Calculated properties

| compound | symmetry | case | functional | remark | formation enthalpy [eV] |
|---|---|---|---|---|---|
| HfNi₂Si₂ | P4/nmm, #129 | neutral Ni vacancy (V_Ni) (5-fold site), 40-site supercell, all Δμ = 0 relative to the elemental phases | MACE-MPA-0 (machine-learned potential) | - | 1.5 |
| TaWMo₂Se₈ | Cm, #8 | neutral Se vacancy (V_Se) (site 8 of 8), 24-site supercell, all Δμ = 0 relative to the elemental phases | rVV10 | - | 2.6 |
| U2N2Te | P-3m1 | neutral N vacancy, 30-atom cell, from the pure elements | DFT-HSE06 | doubtful: it includes the strain energy of another functional's geometry | 1.3 |
| InGa6P4As3 | Cm | neutral As vacancy (site 3 of 3), 42-atom cell, from the pure elements | DFT (LDA) | doubtful: it includes the strain energy of another functional's geometry | 3.5 |
| Co₆NiSi₇ | C2/m, #12 | neutral B interstitial (Bᵢ), 28-site supercell, all Δμ = 0 relative to the elemental phases | DFT-r2SCAN | doubtful: it includes the strain energy of another functional's geometry | 2.8 |
| ordered Cd₀.₆₂₅Zn₀.₃₇₅S₀.₈₇₅Te₀.₁₂₅ | Cm, #8 | neutral S vacancy (V_S) (site 5 of 5), 32-site supercell, all Δμ = 0 relative to the elemental phases | DFT-HSE06 | doubtful: it includes the strain energy of another functional's geometry | 2.7 |
| Ni₆BSi₂ | P31m, #157 | neutral Ni vacancy (V_Ni) (12-fold site), 27-site supercell, all Δμ = 0 relative to the elemental phases | PET-OMat-S (machine-learned potential) | - | 1.6 |
| Cd₅Zn₂S₇ | Cm, #8 | neutral Zn vacancy (V_Zn) (site 2 of 2), 28-site supercell, all Δμ = 0 relative to the elemental phases | PET-OMat-S+D3(BJ) (machine-learned potential) | - | 4.1 |